Computed values

distorted, bare (100) slab of cubic TaN, surface Ta atom (bonded to 5 N, and to C of the adsorbate; 0.6 Å below the adsorbate-free surface's top heavy atom; one of 2 alike) beside intact adsorbed benzene, 0.65 nm⁻² coverage
functional: r²SCAN ΔSCF on r²SCAN+rVV10 geometries
remark: its lab check passed, but had no case like this; the thin slab distorts; the surface is metastable, as it has a lower form; the slab is probably too thin, so it may be 0.4 eV off
Ta 4f7/2 BE shift from the substrate signal: -0.19 eV
initial-state term of ΔE_B(Ta 4f7/2) relative to the substrate line: -0.28 eV
final-state component of the Ta 4f7/2 CLS (referenced to the substrate line): 0.09 eV

diamond-cubic Ge, N_{Ge}–C_{Ge} pair, global-minimum configuration found for each charge state
functional: HSE06
relaxation volume at charge -1, Fermi level at the top of the valence band: -37.9 Å3
Ω_rel for q = -1 with E_F at the conduction-band minimum: -46.1 Å3
dE_f/dε_∥ ((001) biaxial strain, tension positive, charge state -1, E_F = E_VBM): 223 meV/%
strain derivative of the defect formation energy for uniaxial stress along [110] (tensile strain positive), charge state -1, E_F at the VBM, minimum over defect orientations: 18 meV/%
strain coefficient of the formation energy (tension positive) for uniaxial loading along [110] with free lateral relaxation, most positive over orientations, charge -1, Fermi level at E_V: 200 meV/%

clean (111) surface of rhodium, band of the C-O stretch of CO bonded to Ni and Rh (2 modes per cell) at the reacting site after the step Ni(CO)4 → Ni(CO)3* + CO*, 1.0 nm² surface cell
functional: r²SCAN+rVV10
remark: the product may have lower forms
mean length of the bonds involved in the stretch: 1.167 Å
Cartesian interatomic force constant along the bond: 86.8 eV/Å²

Al2MgO4 spinel, Pt_{i}, atoms exchanged with reservoirs of the pure elements
functional: HSE06
remark: a lower state may be missing; the guest may have taken a host atom's site; a hybrid suits this metal reservoir poorly; not checked against measurements
defect formation energy of the +4 charge state for E_F at the valence band edge: -2.96 eV
defect formation energy of the -2 charge state for E_F at the valence band edge: 19.55 eV